Cu on Zn's site next to Mg on Zn's site in wurtzite ZnO [P63mc] (charge +1, spin 1, about C1 symmetry, nucleus: Zn with 4 O at 1.95 to 2.04 Å, 3.29 Å from the atom with the most spin) was studied in HSE06 (remark: the isotropic part lacks core polarization), where its isotropic ⁶⁷Zn hyperfine coupling a equals -3.77 MHz and its axial ⁶⁷Zn hyperfine coupling b (A∥ = a + 2b) equals -0.43 MHz.

Within PBEsol on HSE06 geometries, a Li$_\text{Zn}$-Zn$_\text{Ga}$ pair in InGaZnO$_4$ [P2/m] (Ga and Zn ordered in rows, charge -1, spin 1/2, about C1 symmetry, nucleus: Zn with 4 O at 1.97 to 1.99 Å, 1.97 Å from the atom with the most spin) (remark: the isotropic part lacks core polarization) is found to have an isotropic ⁶⁷Zn hyperfine coupling a of -19.0 MHz and an axial ⁶⁷Zn hyperfine coupling b (A∥ = a + 2b) of -2.33 MHz.

Within PBEsol on HSE06 geometries, a Mn$_\text{Ga}$-Zn$_\text{Ga}$ pair in GaN (charge +1, spin 1, about Cs symmetry, nucleus: Zn with 4 N at 1.99 to 2.18 Å, part of the defect, 3.24 Å from the atom with the most spin) (remark: the isotropic part lacks core polarization) is found to have an isotropic ⁶⁷Zn hyperfine coupling a of 2.30 MHz and an axial ⁶⁷Zn hyperfine coupling b (A∥ = a + 2b) of 0.51 MHz.

A Ge$_\text{In}$-Zn$_\text{In}$ pair in cubic In$_2$O$_3$ (charge +1, spin 1/2, on the In site with 6 O at a mean 2.18 Å and the In site with 6 O at a mean 2.19 Å, about C1 symmetry, nucleus: Zn with 5 O at 2.04 to 2.19 Å, part of the defect, 2.19 Å from the atom with the most spin) was studied in DD-PBE0 on HSE06 geometries (remark: a lower, rearranged state exists; the isotropic part lacks core polarization), where its isotropic ⁶⁷Zn hyperfine coupling a equals -41.2 MHz and its axial ⁶⁷Zn hyperfine coupling b (A∥ = a + 2b) equals -2.71 MHz.